Calculated properties

r²SCAN gives MgIrZnSi (space group P63mc) a CIELAB lightness of 73, a CIELAB a* of 3, a color parameter b* of -4 and a chroma C* of 5. r²SCAN predicts that the tantalum niobium silicide TaNbSi (space group Fmmm) has a CIELAB lightness of 78, a CIELAB a* of 0.00, a color parameter b* of 0.00 and a chroma C* of 0.00. r²SCAN predicts that intermetallic TiNbMnRh (space group P4mm) has a CIELAB lightness of 81, a CIELAB a* of 2, a color parameter b* of 4 and a chroma C* of 4. r²SCAN gives intermetallic Sr2Pt3Al5 (space group Ibam) a CIELAB lightness of 79, a CIELAB a* of 4, a color parameter b* of 8 and a chroma C* of 9. r²SCAN gives intermetallic La2RuIrIn4 (space group Amm2) a CIELAB lightness of 76, a CIELAB a* of 0.00, a color parameter b* of 1 and a chroma C* of 1. r²SCAN gives intermetallic Mg2GaAl2 (space group Cmmm) a CIELAB lightness of 93, a CIELAB a* of 0.00, a color parameter b* of -1 and a chroma C* of 1. r²SCAN gives Ca2Mo2Si2C (space group C2/m) a CIELAB lightness of 75, a CIELAB a* of -2, a color parameter b* of -2 and a chroma C* of 3. r²SCAN predicts that the scandium iron carbide Sc3FeC4 (space group Immm) has a CIELAB lightness of 72, a CIELAB a* of 1, a color parameter b* of 7 and a chroma C* of 7. r²SCAN predicts that the calcium nickel boride CaNi12B6 (space group R-3m) has a CIELAB lightness of 79, a CIELAB a* of 1, a color parameter b* of 6 and a chroma C* of 6. r²SCAN gives Y2B3C (space group Pmm2) a CIELAB lightness of 67, a CIELAB a* of -1, a color parameter b* of -3 and a chroma C* of 4. r²SCAN predicts that the yttrium silver silicide Y2AgSi3 (space group Fmmm) has a CIELAB lightness of 77, a CIELAB a* of -1, a color parameter b* of 7 and a chroma C* of 7. r²SCAN gives intermetallic MgNb2Ir2 (space group P4/mbm) a CIELAB lightness of 78, a CIELAB a* of 0.00, a color parameter b* of 1 and a chroma C* of 1. r²SCAN gives the calcium nickel iridium arsenide Ca2NiIr3As4 (space group P-4m2) a CIELAB lightness of 73, a CIELAB a* of 4, a color parameter b* of 7 and a chroma C* of 8. r²SCAN predicts that Ta5RuRh4 (space group P4/mmm) has a CIELAB lightness of 79, a CIELAB a* of -2, a color parameter b* of -1 and a chroma C* of 2. r²SCAN gives intermetallic Sr3Ga9Al2 (space group Immm) a CIELAB lightness of 84, a CIELAB a* of 0.00, a color parameter b* of -1 and a chroma C* of 1. r²SCAN predicts that PtCuZn2 (space group I4/mmm) has a CIELAB lightness of 85, a CIELAB a* of 0.00, a color parameter b* of 20 and a chroma C* of 21. r²SCAN predicts that the magnesium rhodium tin germanide Mg4Rh2SnGe (space group P-6m2) has a CIELAB lightness of 78, a CIELAB a* of 1, a color parameter b* of 9 and a chroma C* of 9. r²SCAN predicts that the scandium zirconium palladium telluride Sc3Zr3PdTe2 (space group P-62m) has a CIELAB lightness of 75, a CIELAB a* of 3, a color parameter b* of 4 and a chroma C* of 5. r²SCAN gives the zirconium rhodium silicide ZrRhSi (space group Pnma) a CIELAB lightness of 76, a CIELAB a* of 2, a color parameter b* of 3 and a chroma C* of 4. r²SCAN predicts that Y3Rh4 (space group R-3) has a CIELAB lightness of 76, a CIELAB a* of 1, a color parameter b* of 6 and a chroma C* of 6. r²SCAN predicts that intermetallic Ti2VIn (space group P4/mmm) has a CIELAB lightness of 77, a CIELAB a* of -3, a color parameter b* of -1 and a chroma C* of 3. r²SCAN predicts that Y2SeS (space group R-3m) has a CIELAB lightness of 83, a CIELAB a* of -2, a color parameter b* of 28 and a chroma C* of 28. r²SCAN gives intermetallic La3Ni3Al (space group Cmcm) a CIELAB lightness of 81, a CIELAB a* of 1, a color parameter b* of 1 and a chroma C* of 1. r²SCAN predicts that intermetallic Zr6MoIn5 (space group P2/m) has a CIELAB lightness of 78, a CIELAB a* of -1, a color parameter b* of 3 and a chroma C* of 3.